DFT results

Q: What does rMS-RPBEl give for TaZnAl (P4/nmm) (on the lattice of TaAuAl)?
A: The computed E$_{gap}$ is 0.00 eV.

Q: What does DFT-HSE06 give for Rb2AuAgSe2 (C2/m)?
A: The computed E$_{gap}$ is 2.45 eV.

Q: What does LDA (VWN) give for Ca$_2$YAuO$_6$ (Fm$\bar{3}$m)?
A: The computed E$_{gap}$ is 2.08 eV.

Q: What does DFT (LDA) give for CsCd2GaSe4 (I-42m) (remark: doubtful: a reported test of magnetic order or of stability may not show what is said of it)?
A: The computed E$_{gap}$ is 0.00 eV.

Task: estimate the DFT-HSE06 result for BaHf$_2$As$_2$ (I4/mmm).
Answer: computed E$_{gap}$ 0.00 eV

Q: What does DFT-HSE06 give for RbSrTlCl6 (P312, trigonal) (in the CsSrTlCl6 lattice)?
A: The computed E$_{gap}$ is 3.81 eV.

Q: What does DFT-HSE06 give for FrRb$_2$Ag$_3$Bi$_2$ (R$\bar{3}$m)?
A: The computed E$_{gap}$ is 1.40 eV.

Task: estimate the DFT-HSE06 result for Al$_2$GeS (I$\bar{4}$2d) (-0.5% biaxial strain in the (110) plane).
Answer: computed E$_{gap}$ 1.75 eV

Q: What does DFT-HSE06 give for K2P2SO5 (Imm2)?
A: The computed E$_{gap}$ is 5.48 eV.

Task: estimate the DFT-HSE06 result for Li$_3$RhO$_4$ (Cmmm).
Answer: computed E$_{gap}$ 2.13 eV

Q: What does DFT-HSE06 give for inverse spinel dimagnesium titanate (Imma)?
A: The computed E$_{gap}$ is 4.35 eV.

Q: What does DFT-r2SCAN give for AgHgBiF$_6$ (P3)?
A: The computed E$_{gap}$ is 2.26 eV.

Task: estimate the GW (G0W0@r2SCAN) result for Ba$_2$SrCdS$_4$ (P2/m).
Answer: computed E$_{gap}$ 3.19 eV

Q: What does DFT-HSE06 give for Mg$_3$SSe$_2$ (Immm) (+2% biaxial strain in the (001) plane, other dimensions held)?
A: The computed E$_{gap}$ is 2.85 eV.

Q: What does DFT-PBEsol give for β′-MoO3 (P21/c) (-2% biaxial strain in the (001) plane)?
A: The computed E$_{gap}$ is 1.53 eV.
When unstrained MoO3 (α, Pnma) is measured, the band gap is 3.1 eV.

Task: estimate the TM result for Au$_3$InSb$_2$ (I4/mmm).
Answer: computed E$_{gap}$ 0.00 eV